We ran DFT-r2SCAN on La3YO6 in R-3, rhombohedral and found that its single-particle level of the hole polaron measured from the VBM is 1.23 eV and its E_ST(h⁺) is 0.516 eV.

When Ag6(TeO6)(O2) in R-3, rhombohedral is calculated with DFT-r2SCAN, the elongation of the Wulff shape is 1, the flatness of the minimum-surface-energy crystal shape is 1.26, the surface area fraction of the dominant form on the equilibrium crystal shape is 41 %, the average surface energy γ_avg of the Wulff particle is 0.55 J/m2, the ΔE_f (5 nm particle) is -0.317 eV atom⁻¹ and the sphericity of the equilibrium crystal shape is 0.933.

When HfTi2N2 in R-3m, rhombohedral is calculated with DFT-r2SCAN, the enthalpy of formation is -1.6 eV atom⁻¹.

When LaAuTl2 in Cmcm, orthorhombic is calculated with r²SCAN+rVV10, the net magnetic moment μ is 0.0 μB/atom.

We ran r²SCAN+rVV10 on CdZn4Se4S in Imm2, orthorhombic and found that its flatness of the minimum-surface-energy crystal shape is 1.03.

When rutile GeO2 in P42/mnm is calculated with r²SCAN+U, the net magnetic moment μ is 0.0 μB/atom.

When BiIn2Se4I in Pnma, orthorhombic is calculated with r²SCAN+rVV10, the inter-chain binding energy per unit length is 543 meV/Å.

When Sc2MgGe2 in P4/mbm, tetragonal is calculated with DFT-r2SCAN, the incompressibility is 86 GPa.